| Formula | Space group | System | Functional | Remark | Typical N–N nearest-neighbor distance [Å] | Typical separation of N from its nearest Mo neighbour [Å] | Typical Mo–Mo nearest-neighbor distance [Å] |
|---|---|---|---|---|---|---|---|
| molybdenum nitride Mo2N | I4_1/amd | Mo lattice sites left vacant at random, 3.1 per 100 lattice sites, or 5% of the Mo sites | PBEsol | the perfect host distorts too; even the perfect host changes shape in PBEsol, so it may not keep this structure | 2.79 | 2.08 | 2.73 |